First-principles data

BaSr2RhO5 (space group Immm), (010) surface, 5.9 Å film
functional: optPBE-vdW
magnetic moment: 0.11 μB per atom

Rb2NaCrF6 (space group Fm-3m), (110) surface, 8.9 Å film
functional: r2SCAN+rVV10
magnetic moment: 0.30 μB per atom

TiWCu, (100) slab, film thickness ~8 Å, plane indexed on the ordered lattice, Ag replacing the outermost Cu atoms
functional: hybrid DFT (HSE06)
magnetic moment: 0.13 μB per atom

Zr₂TaFe (space group No. 99), (110) slab, slab thickness = 6.6 Å
functional: DFT (r2SCAN)
magnetic moment: 0.08 μB per atom

TiNiAl₆ (space group No. 12), (010) slab, slab thickness = 3.9 Å
functional: DFT (PBEsol)
magnetic moment: 0.14 μB per atom

Rb₂NaMnH₆ (space group No. 164), (112̄0) slab, slab thickness = 5.9 Å
functional: TASK
magnetic moment: 0.40 μB per atom

UGeTe (space group I4/mmm), (100) surface, 6.1 Å film
functional: DFT (PBEsol)
magnetic moment: 0.69 μB per atom

Ni₃Pt₃Al₂ (space group No. 69)
functional: hybrid DFT (HSE06)
remark: doubtful: the cell isn't fully relaxed
magnetic moment: 0.26 μB per atom

MgVCo2 (space group P4/mmm), (110) surface, 4.0 Å film
functional: DFT (r2SCAN)
remark: doubtful
magnetic moment: 0.26 μB per atom

UNi₂As₂ (space group No. 129)
functional: DFT-LDA
magnetic moment: 0.41 μB per atom

Na₂Fe₂OSe₂ (space group No. 139), (100) slab, slab thickness = 8.0 Å
functional: DFT (PBEsol)
magnetic moment: 1.12 μB per atom

Hf2CrSi2 (space group P4/mbm), (100) surface, 9.6 Å film
functional: DFT (r2SCAN)
magnetic moment: 0.51 μB per atom

CaMnOS (space group No. 36), (100) slab, slab thickness = 3.7 Å
functional: DFT (PBEsol)
remark: not the ground state
magnetic moment: 1.25 μB per atom

MnAg₂Au₆Cu₂ (space group No. 12)
functional: DFT-LDA
magnetic moment: 0.37 μB per atom

Rb₂VF₂Cl₄ (space group No. 12), (110) slab, slab thickness = 22.4 Å
functional: hybrid DFT (HSE06)
magnetic moment: 0.11 μB per atom

FePt₄Pd₄ (space group No. 139), (110) slab, slab thickness = 5.8 Å
functional: DFT (r2SCAN)
magnetic moment: 0.61 μB per atom

Co₂PtNi₃Al₆ (space group No. 10), (100) slab, slab thickness = 18.3 Å
functional: DFT (PBEsol)
magnetic moment: 0.06 μB per atom

FeCo₄Ni₈ (space group No. 12)
functional: BEEF-vdW
magnetic moment: 1.10 μB per atom

Ta₅Fe (space group No. 123), (110) slab, slab thickness = 9.0 Å
functional: DFT (r2SCAN)
magnetic moment: 0.11 μB per atom

VSe2 (space group Cmce), sheet, 4 layers
functional: DFT-LDA
magnetic moment: 0.28 μB per atom

DyNiIn2 (space group Cmcm), (001) surface, 3.7 Å film
functional: DFT (r2SCAN)
magnetic moment: 1.31 μB per atom

MgV2Cl6 (space group C2/m), sheet, 1 layer
functional: HSE12
remark: not the ground state
magnetic moment: 0.67 μB per atom

NiAgF₂ (space group No. 166), (112̄0) slab, slab thickness = 7.3 Å
functional: HISS
magnetic moment: 0.48 μB per atom

RbKMoCl₄Br₂ (space group No. 5)
functional: hybrid DFT (HSE06)
magnetic moment: 0.22 μB per atom

Sc₃Ru₂Pt, (101) slab, film thickness ~12 Å, {310}-oriented with respect to the parent cubic axes, Fe in place of the outermost Ru
functional: hybrid DFT (HSE06)
magnetic moment: 0.23 μB per atom

Co₄Pd (space group No. 166), (101̄1) slab, slab thickness = 8.8 Å
functional: DFT (PBEsol)
magnetic moment: 1.47 μB per atom

VSnO4 (space group I41md)
functional: hybrid DFT (HSE06)
magnetic moment: 0.17 μB per atom

CuAlF6 (space group R-3)
functional: hybrid DFT (HSE06)
magnetic moment: 0.25 μB per atom

MnCo₅ (space group No. 123)
functional: DFT (r2SCAN)
remark: doubtful
magnetic moment: 2.00 μB per atom

LaIrCoO₆ (space group No. 149)
functional: DFT (PBEsol)
magnetic moment: 0.29 μB per atom

MnPt₃Cu (space group No. 63), (001) slab, slab thickness = 3.9 Å
functional: DFT (r2SCAN)
remark: not the ground state
magnetic moment: 1.04 μB per atom

Fe₄Pt₃Ni (space group No. 123), (110) slab, slab thickness = 3.8 Å
functional: DFT (r2SCAN)
magnetic moment: 1.90 μB per atom